DFT results

Calculations on 15R-SiC (space group R3m, no. 160) with r2SCAN meta-GGA yield a mean electron effective mass of 0.35 m_e. Experiment gives it an electron mass of 1 m_e (15R).